When HgK2F2Cl2 (I4/mmm) is calculated with rVV10, the directionally averaged hole effective mass (harmonic mean) is 0.560 m0.
When ordered Zn0.8Hg0.2S (I-4m2) is calculated with LDA, the directionally averaged hole effective mass (harmonic mean) is 0.339 m0, the arithmetic mean of the Voigt and Reuss shear moduli is 27.71 GPa, the Young's modulus E in the Hill approximation is 74.76 GPa, the C11 is 127.4 GPa and the C12 is 45.97 GPa.
We ran MS2 on ordered In0.5Al0.5P (P3m1) and found that its directionally averaged hole effective mass (harmonic mean) is 0.336 m0.
We ran PBE on Y3Si6N11 (P4bm) (at p = 3 GPa) and found that its directionally averaged hole effective mass (harmonic mean) is 1.552 m0.
When InGaAl4P6 (C222) (+1.5% uniaxial strain along [010], other dimensions held) is calculated with GLLB-SC, the directionally averaged hole effective mass (harmonic mean) is 0.337 m0.
When ordered WSe1.5Te0.5 (Pmn21) is calculated with LDA (remark: doubtful), the directionally averaged hole effective mass (harmonic mean) is 0.946 m0.
We ran vdW-DF-C09 on sellaite (magnesium fluoride) and found that its directionally averaged hole effective mass (harmonic mean) is 3.040 m0.
We ran PBEsol on TiZr2Pb3O9 (Pm) and found that its directionally averaged hole effective mass (harmonic mean) is 0.555 m0.
When HfSiC2 (R3m) (-3% isotropic strain within the (0001) plane) is calculated with PBEsol, the directionally averaged hole effective mass (harmonic mean) is 1.687 m0 and the ⟨σ_∥⟩ (tension positive) is -11.86 GPa.
When Na2Pd3Se4 (Fddd) is calculated with AM05, the directionally averaged hole effective mass (harmonic mean) is 0.948 m0.
When Al2GaP3 (P3m1) (-1.6% isotropic strain within the (0001) plane) is calculated with PBEsol+D3, the directionally averaged hole effective mass (harmonic mean) is 0.296 m0.
When ordered CdS0.5Se0.5 (I212121) (-1% isotropic strain within the (001) plane) is calculated with r2SCAN, the directionally averaged hole effective mass (harmonic mean) is 0.302 m0, the E(ε) − E(0) is 0.898 meV atom⁻¹ and the ⟨σ_∥⟩ (tension positive) is -0.452 GPa.
When Ti2ZrPb3O9 (P-3m1) is calculated with r2SCAN+rVV10, the directionally averaged hole effective mass (harmonic mean) is 0.496 m0.
When SnCd2MgO4 (Amm2) (under uniaxial strain of +1% in the [010] direction) is calculated with PBE+D3(BJ), the directionally averaged hole effective mass (harmonic mean) is 0.691 m0, the E(ε) − E(0) is -0.010 meV atom⁻¹ and the uniaxial stress σ (positive in tension) is 0.589 GPa.
We ran revTPSS on ordered YSc1.5Al0.5N3 (Cm) (remark: doubtful: the gap is so narrow that the bands may be inverted) and found that its directionally averaged hole effective mass (harmonic mean) is 0.459 m0.
When AlB3N4 (P-4m2) (+3% isotropic strain within the (110) plane) is calculated with PBE, the directionally averaged hole effective mass (harmonic mean) is 0.742 m0, the E(ε) − E(0) is 22.84 meV atom⁻¹ and the ⟨σ_∥⟩ (tension positive) is 17.42 GPa.
We ran WC on GaAlBP3 (C2221) and found that its directionally averaged hole effective mass (harmonic mean) is 0.310 m0.
We ran PBE+D3 on Ge2SiN4 (Cc) (remark: doubtful) and found that its directionally averaged hole effective mass (harmonic mean) is 1.336 m0.
We ran PBEsol on ordered CuAlS0.5Se1.5 (C2) and found that its directionally averaged hole effective mass (harmonic mean) is 0.361 m0.
When gallium vanadate (Cmmm) is calculated with revTPSS, the directionally averaged hole effective mass (harmonic mean) is 1.755 m0.
When O3-sodium cobalt oxide (R-3m) is calculated with PBEsol, the directionally averaged hole effective mass (harmonic mean) is 4.273 m0.
We ran PBEsol on MgAs2O6 (P42/mnm) and found that its directionally averaged hole effective mass (harmonic mean) is 1.518 m0, its arithmetic mean of the Voigt and Reuss shear moduli is 108.8 GPa, its Young's modulus E in the Hill approximation is 275.6 GPa, its C11 is 248.7 GPa and its C12 is 177.6 GPa.
We ran r2SCAN+D3(BJ) on NaHZr2O5 (Cm) (remark: doubtful) and found that its directionally averaged hole effective mass (harmonic mean) is 1.608 m0.
When ordered YGa0.5Al1.5N3 (Cm) is calculated with mBJ, the directionally averaged hole effective mass (harmonic mean) is 1.579 m0.